Calculated properties

With r2SCAN, we obtain for ScVO4 in C2/m a G of 48 GPa and an elastic modulus (E) of 129 GPa.
Calculations on tetragonal Mg₃BeGa₈Te₁₆ in P4̄ with HSE06 yield a bandgap calculated with spin–orbit coupling (SOC) of 1.74 eV.
Calculations on half-Heusler HfIrSb in F-43m with HSE06 with spin-orbit coupling where it matters, averaged at 300 K, over all directions yield an average hole effective mass (HSE06) of 0.54 m₀.
Calculations on cubic Ba₄Sr₄Zn₄TaW₃O₂₄ in P4̄3m with r2SCAN yield an E_f of -2.71 eV/atom.
Calculations on tetragonal Pt₃In₅ in I4/m with r2SCAN yield a volume of 20.8 Å³/atom.
With r2SCAN, we obtain for KTa2W4N8 in Pmm2 a net magnetic moment μ of 0.00 μB/atom.
With r2SCAN+rVV10, we obtain for CsBaCa2Sb2 in P4/nmm an incompressibility of 22 GPa.
With an optimally tuned hybrid with spin-orbit coupling, we obtain for zincblende BeTe a calculated E_gap of 2.78 eV. Experimentally, BeTe (F-43m) has a band gap of 2.8 eV (zinc blende, 300 K, indirect, optical reflection).
With r2SCAN+rVV10, we obtain for trigonal Y₂Sn₂Se₅ in P3̄m1 an E_f of -1.34 eV/atom.
With r2SCAN+rVV10, we obtain for tetragonal LaAsTe in P4/nmm a density of 6.70 g/cm³, a ΔE vs. competing phases of 89 meV/atom, an atomization energy per atom of 4.70 eV/atom and an electronic DOS g(E_F) of 0.28 per eV per atom.
Calculations on Zn16S15 in I-43m with r2SCAN, harmonic yield a lowest optical phonon frequency ω_opt(Γ) in r2SCAN (< 0 if imaginary) of 32 cm-1, a r2SCAN frequency of the highest-lying Γ phonon before the LO-TO correction of 344 cm-1, a lowest cell-doubling phonon frequency (r2SCAN, negative if imaginary) of 24 cm-1, a phonon ω_min (r2SCAN, negative if imaginary, else 0) of 0 cm-1, a highest r2SCAN phonon frequency of 345 cm-1 and an average phonon frequency ⟨ω⟩ calculated with r2SCAN of 209 cm-1.
With r2SCAN, we obtain for monoclinic BaPbS₂ in P2₁/c a calculated E_gap of 1.93 eV.
Calculations on Na3Pr2YO6 in C2/m with r2SCAN+rVV10 yield a volume of 14.8 Å³/atom.
Calculations on KSc4B6O2 in P-3m1 with r2SCAN yield a net magnetic moment μ of 0.00 μB/atom.
With r2SCAN, we obtain for the (0001) trigonal Ni₂GaSb₂ surface in P3̄m1 (NSP calculation) a surface energy of 0.08 J/m2.
With r2SCAN+D4, we obtain for LiTe in Pmmn a net magnetic moment μ of 0.00 μB/atom.